With HSE06 + SOC, we obtain for mobile electrons in AlOCl (Pmmn) a 300 K Seebeck coefficient when doped to 1e+18 carriers per cubic centimeter of -371 μV/K, a 300 K Seebeck coefficient when doped to 1e+19 carriers per cubic centimeter of -184 μV/K and a 300 K Seebeck coefficient when doped to 1e+20 carriers per cubic centimeter of -54 μV/K.

Calculations on mobile electrons in RbCu3S2 (C2/m) with HSE06 + SOC yield a 300 K Seebeck coefficient when doped to 1e+18 carriers per cubic centimeter of -335 μV/K, a 300 K Seebeck coefficient when doped to 1e+19 carriers per cubic centimeter of -154 μV/K and a 300 K Seebeck coefficient when doped to 1e+20 carriers per cubic centimeter of -44 μV/K.